Computed values

With r²SCAN, we obtain for MnMoN2 (Pbcm) an energy of formation of -0.6 eV/atom.
With LDA, we obtain for the Y₅N₄ (011̄2) surface (P3̄m1) a surface energy of 1.4 J/m2.
Calculations on GaSiO₃ (P3̄1m) with MPB, on r²SCAN with the gap of HSE06 yield a least pitch of two waveguides at 532 nm of 1263 nm.
With Boltzmann equation in r²SCAN+rVV10, we obtain for chalcopyrite silver gallium ditelluride a share of the lattice thermal conductivity that is tunnelling between modes in r2SCAN with dispersion forces at 300 K of 5.77 %, a ratio of the best direction's lattice thermal conductivity to the worst's at 300 K by the Boltzmann equation in r2SCAN of 1.02, a lattice thermal conductivity in its worst direction at 300 K by the Boltzmann equation in r2SCAN of 1.54 W/(m K), a mean width of the phonons, as a share of their frequency, in r2SCAN with dispersion forces at 300 K of 3.3 % and a mean lattice thermal conductivity at 300 K by the Boltzmann equation in r2SCAN of 1.57 W/(m K). Experimentally, it has a thermal conductivity of 1 W/(m K) (chalcopyrite, 300 K).